LDA gives tetragonal AsFeK(100) surface (P4/nmm) (9.6 Å slab) a mean density of states in a window of roughly ±0.2 eV centred on E_F of 0.726 states/eV per atom, a spin polarization near the Fermi level of -30.05 % and a largest local magnetic moment (spin contribution) of 1.589 Bohr magnetons.
optB88-vdW predicts that hexagonal Au5Cu(10-10) surface (P-62m) (17.0 Å slab) has a mean density of states in a window of roughly ±0.2 eV centred on E_F of 0.304 states/eV per atom.
r²SCAN+SOC gives hexagonal AuMg3Pd2Sc3(10-10) surface (P-62m) (18.7 Å slab) a mean density of states in a window of roughly ±0.2 eV centred on E_F of 0.785 states/eV per atom.
r2SCAN gives a (100) surface slab of GaPd2Y (thickness ≈ 7 Å, In substituted for the outermost Ga) a mean density of states in a window of roughly ±0.2 eV centred on E_F of 0.577 states/eV per atom.
r2SCAN predicts that the (100) surface of WRu4Al3 (I4/mmm) (8.5 Å film) has a mean density of states in a window of roughly ±0.2 eV centred on E_F of 0.565 states/eV per atom.
PBEsol predicts that tetragonal Nb2Ru5Ti3 (P4/mmm) has a mean density of states in a window of roughly ±0.2 eV centred on E_F of 0.676 states/eV per atom.
PBEsol gives orthorhombic N2NbV (Imm2) a mean density of states in a window of roughly ±0.2 eV centred on E_F of 0.160 states/eV per atom and an average band velocity magnitude at E_F of 2.642 10⁵ m/s.
r2SCAN gives the (001) surface of TaVSi (Pnma) (11.8 Å film) a mean density of states in a window of roughly ±0.2 eV centred on E_F of 0.578 states/eV per atom.
r2SCAN predicts that orthorhombic MgN5Ti4(001) surface (Immm) (14.9 Å slab) has a mean density of states in a window of roughly ±0.2 eV centred on E_F of 0.391 states/eV per atom.
HSE06 predicts that the (11-20) surface of Nb4ZnSnC2 (P-6m2) (6.3 Å film) has a mean density of states in a window of roughly ±0.2 eV centred on E_F of 0.531 states/eV per atom.
LDA predicts that the (010) surface of BaCaZn (C2/m) (4.4 Å film) has a mean density of states in a window of roughly ±0.2 eV centred on E_F of 0.917 states/eV per atom.
r²SCAN+SOC predicts that rhombohedral Mo6V(0001) surface (R-3m) (6.3 Å slab) has a mean density of states in a window of roughly ±0.2 eV centred on E_F of 0.942 states/eV per atom.
SCAN+rVV10 gives a (11-20) film of BaAuGa2 (about 9 Å thick (on the ordered crystal's own axes), with In for the outermost Ga) a mean density of states in a window of roughly ±0.2 eV centred on E_F of 0.521 states/eV per atom.
MS-PBEl gives rhombohedral InLaNi2(11-20) surface (R-3m) (8.8 Å slab) a mean density of states in a window of roughly ±0.2 eV centred on E_F of 0.742 states/eV per atom.
HLE17 predicts that TiNi2Cu (Pmmn) has a mean density of states in a window of roughly ±0.2 eV centred on E_F of 0.583 states/eV per atom.
r2SCAN predicts that tetragonal Fe4Hf5Ta (P4/mmm) has a mean density of states in a window of roughly ±0.2 eV centred on E_F of 0.421 states/eV per atom, a shear modulus (VRH average) of 91.99 GPa, an E_VRH of 234.2 GPa, a C11 of 340.6 GPa, a C12 of 81.61 GPa and a C13 of 106.8 GPa.
MS-B86bl predicts that cubic IrNbTaTi(110) surface (F-43m) (11.2 Å slab) has a mean density of states in a window of roughly ±0.2 eV centred on E_F of 0.926 states/eV per atom.
HSE06 gives hexagonal Co4Ni3(0001) surface (P6_3/m) (5.9 Å slab) a mean density of states in a window of roughly ±0.2 eV centred on E_F of 0.202 states/eV per atom, a spin polarization near the Fermi level of 48.91 % and a largest local magnetic moment (spin contribution) of 2.219 Bohr magnetons.
OFR2 gives Y2SiSe (R-3m) a mean density of states in a window of roughly ±0.2 eV centred on E_F of 0.200 states/eV per atom and an average band velocity magnitude at E_F of 4.732 10⁵ m/s.
HSE06 predicts that monoclinic AgFe2Pd8(100) surface (C2/m) (13.2 Å slab) has a mean density of states in a window of roughly ±0.2 eV centred on E_F of 0.326 states/eV per atom and a spin polarization near the Fermi level of -37.32 %.
HSE06 gives hexagonal Be2Ru(10-10) surface (P6_3/mmc) (11.2 Å slab) a mean density of states in a window of roughly ±0.2 eV centred on E_F of 0.476 states/eV per atom.
r2SCAN gives orthorhombic CoNi2(001) surface (Immm) (7.3 Å slab) a mean density of states in a window of roughly ±0.2 eV centred on E_F of 0.822 states/eV per atom, a spin polarization near the Fermi level of -66.32 % and a largest local magnetic moment (spin contribution) of 1.923 Bohr magnetons.
r2SCAN predicts that tetragonal Ga2Ti5Zn (I4/mmm) has a mean density of states in a window of roughly ±0.2 eV centred on E_F of 0.879 states/eV per atom.
rev-vdW-DF2 gives orthorhombic LaRhSi2(001) surface (Cmcm) (6.3 Å slab) a mean density of states in a window of roughly ±0.2 eV centred on E_F of 0.553 states/eV per atom.
r2SCAN predicts that a (110) film of CoFe (about 8 Å thick) has a mean density of states in a window of roughly ±0.2 eV centred on E_F of 0.445 states/eV per atom, a spin polarization near the Fermi level of -42.11 % and a largest local magnetic moment (spin contribution) of 3.046 Bohr magnetons.
optB88-vdW gives rhombohedral Co4Fe (R-3m) a mean density of states in a window of roughly ±0.2 eV centred on E_F of 1.149 states/eV per atom, a spin polarization near the Fermi level of -74.24 % and a largest local magnetic moment (spin contribution) of 2.595 Bohr magnetons.
rVV10 gives the (100) surface of CaGa2Al2 (P4/nmm) (6.4 Å film) a mean density of states in a window of roughly ±0.2 eV centred on E_F of 0.517 states/eV per atom.
PBEsol predicts that the (110) surface of Ti5Co3Al2 (P4/mmm) (6.1 Å film) has a mean density of states in a window of roughly ±0.2 eV centred on E_F of 0.954 states/eV per atom and a largest local magnetic moment (spin contribution) of 0.000 Bohr magnetons.
r²SCAN+SOC gives orthorhombic uranium borocarbide (UBC) (Cmcm) a mean density of states in a window of roughly ±0.2 eV centred on E_F of 1.405 states/eV per atom.
TM gives tetragonal Au4In(100) surface (I4/m) (9.9 Å slab) a mean density of states in a window of roughly ±0.2 eV centred on E_F of 0.302 states/eV per atom.
r2SCAN predicts that a (100) surface slab of GeSbV (thickness ≈ 7 Å, indices referred to the ordered cell, Nb substituted for the outermost V) has a mean density of states in a window of roughly ±0.2 eV centred on E_F of 0.598 states/eV per atom, a spin polarization near the Fermi level of -5.43 % and a largest local magnetic moment (spin contribution) of 0.792 Bohr magnetons.
MS-PBEl predicts that cubic AgGaMgPt(110) surface (F-43m) (11.1 Å slab) has a mean density of states in a window of roughly ±0.2 eV centred on E_F of 0.331 states/eV per atom.